{"formula": "surface of amorphous InGaZnO4, initially bare, with 6.0 HCl per nm² added", "case": "recoil ejection of H2O from the surface, COM kick to H2O along the outward normal, E_recoil = 2.936 eV, 1 O-Ga bond to slab, group's O at depth 1.87 Å from topmost atom, A_cell = 1.16 nm², T = 0 K, one run", "xc": "r2SCAN molecular dynamics", "remark": "may be off, as the trajectory didn't conserve energy well; a learned potential made the glass", "kinetic energy of the H2O along the normal (at 10.3 fs) [eV]": 2.21, "kinetic energy of the H2O along the normal (at 20.8 fs) [eV]": 1.38, "kinetic energy of the H2O along the normal (at 35.8 fs) [eV]": 0.79, "kinetic energy of the H2O along the normal (at 55.3 fs) [eV]": 0.47, "kinetic energy of the H2O along the normal (at 80.8 fs) [eV]": 0.31, "kinetic energy of the H2O along the normal (at 110.8 fs) [eV]": 0.25}
{"formula": "hydroxylated m-HfO2 (-111) with 2.3/nm² terminal OH and 2.3/nm² bridging OH, subsequently modified by adding HCl (0.8/nm²)", "case": "recoil ejection of H2O from the surface, COM kick to H2O along the outward normal, E_recoil = 1.709 eV, 1 O-Hf bond to slab, group's O at depth 0.59 Å from topmost atom, A_cell = 1.31 nm², T = 0 K, one run", "xc": "r2SCAN molecular dynamics", "remark": "may be off, as the trajectory didn't conserve energy well", "kinetic energy of the H2O along the normal (at 13.3 fs) [eV]": 1.23, "kinetic energy of the H2O along the normal (at 28.3 fs) [eV]": 0.79, "kinetic energy of the H2O along the normal (at 47.8 fs) [eV]": 0.52, "kinetic energy of the H2O along the normal (at 70.3 fs) [eV]": 0.37, "kinetic energy of the H2O along the normal (at 97.3 fs) [eV]": 0.30}